DFT results

tetragonal Ti2MnCo5B2 (P4/mbm); r2SCAN meta-GGA; ΔEf -0.45 eV atom⁻¹
tetragonal PdBe16Sn15As32 (P-4); r2SCAN meta-GGA; theoretical density 5.22 g cm⁻³; energy above the convex hull of competing phases 33 meV/atom; cohesive energy Ec 3.44 eV atom⁻¹; electronic DOS g(EF) 0.08 per eV per atom
trigonal Mg2O(OH)2 (P-3m1); HSE06 hybrid DFT; theoretical minimum vertical gap between the valence and conduction bands 5.82 eV
rhombohedral PdAu6 (21-37) (R-3m); DFT (PBEsol); WF 5.23 eV